Crystal	Symmetry	Case	Method	Remark	Result	experiment
CaBi2ZrS6	C2	-	DFT (r2SCAN)	-	net magnetization 0.00 μB per atom	-
CrGa	Pnma, No. 62	-	DFT (r2SCAN)	-	net magnetization 0.00 μB per atom	-
PtHfTeSe6	P1	-	r2SCAN+rVV10	-	heat of formation -0.64 eV/atom	-
KMnMoO₄F	C2/c, No. 15	-	DFT (r2SCAN)	-	net magnetization 0.00 μB per atom	-
SrCaFe2As3P	Pm	-	DFT (r2SCAN)	-	ρ_calc 4.94 g/cm³; decomposition energy (negative if stable) 33 meV per atom; cohesive energy 3.93 eV/atom; total DOS at the Fermi energy 0.05 per eV per atom	-
Ti₅W₃In₂	Pmmm, No. 47	-	DFT (r2SCAN)	the magnetic order is undecided	net magnetization 0.05 μB per atom	-
sulvanite-type Cu3TaSe4	P-43m	-	r2SCAN+rVV10	-	net magnetization 0.00 μB per atom	-
Al₂MoSe₄	P-1, No. 2	-	r2SCAN+rVV10	-	net magnetization 0.00 μB per atom	-
Fe2ZrO5	C2/c	-	hybrid DFT (HSE06)	-	computed band gap 3.72 eV	-
ZnSiO3	P212121	-	DFT (r2SCAN)	-	heat of formation -2.35 eV/atom	ZnSiO3 (phase not stated): formation enthalpy -1260 kJ/mol (298 K)
Ba₃Mo₂O₇	I4/mmm, No. 139	bands: r2scan, kelvin: 600	r2SCAN+DMFT on the frontier bands at 600 K	-	instantaneous on-site magnetic moment along a single axis from dynamical mean-field theory applied to the frontier bands 1.52 Bohr magnetons	-
Cs₂HgSn	Cmcm, No. 63	-	DFT (r2SCAN)	-	heat of formation -0.35 eV/atom	-
Lu₂Co₃Ru	P6₃/mmc, No. 194	spin-paired calculation	DFT (r2SCAN)	-	heat of formation -0.15 eV/atom	-
EuNb2V2	P-3m1	-	DFT (r2SCAN)	-	heat of formation 0.10 eV/atom	-
Cs₅GeO₃(NH)(NH₂)	C2/m, No. 12	-	G0W0@r2SCAN	-	computed direct–fundamental quasiparticle gap difference (G₀W₀, electron–hole interaction neglected) 0.02 eV	-
Ti4FeCoPd3Sn4	P42mc	-	DFT (r2SCAN)	the magnetic order is undecided	maximum magnetic moment on an individual atom 2.24 Bohr magnetons; spontaneous magnetization 0.12 T; modulus of the electron spin polarization P(E_F) 46 %; energy of the lowest non-ferromagnetic order relative to the ferromagnetic state 0.0 meV per magnetic atom	-